First-principles data

ZnSnP2 in P-4m2, at 4 GPa / v2-sregTM / theoretical band gap 0.9 eV [observed: ZnSnP2 (I-42d) at ambient pressure: band gap = 1.66 eV]
cubic sodium hexafluoroplatinate (Na2PtF6) in Fm-3m / PBEsol / theoretical band gap 2.6 eV
tetragonal Cu2InO2ScTe2 in P4mm, under 10 GPa pressure / PBEsol / theoretical band gap 0.0 eV
BaCaZnAg in Amm2 / r2SCAN+SOC / theoretical band gap 0.0 eV
Y3Rh2Ag in P4/mmm, +0.75% biaxial strain in the (001) plane / HSE06 / theoretical band gap 0.0 eV
tetragonal Cd3FeIr2 in P4/mmm / HISS (remark: not the ground state) / theoretical band gap 0.0 eV
trigonal CsF6KPb in P3m1, under biaxial strain of -1% in the (0001) plane / DD-RSH-CAM / theoretical band gap 9.1 eV
VMo2B2 in P4/mbm / r2SCAN-L / theoretical band gap 0.0 eV